## AgBi3Te5 [C2/m]
HSE06 results
theoretical minimum direct band gap: 0.66 eV
theoretical band gap including spin-orbit coupling: 0.00 eV

## Ba2CdGe2O7 [P-421m]
HSE06 results
theoretical minimum direct band gap: 4.76 eV
theoretical band gap including spin-orbit coupling: 4.61 eV

## C15H9BrN2O [P-1]
HSE06 results
theoretical minimum direct band gap: 2.98 eV
theoretical band gap including spin-orbit coupling: 2.94 eV

## monoclinic RbLiHgBr4 [P21/m, No. 11]
HSE06 results
theoretical minimum direct band gap: 3.30 eV
theoretical band gap including spin-orbit coupling: 3.24 eV
theoretical smallest direct gap including spin–orbit coupling (SOC): 3.24 eV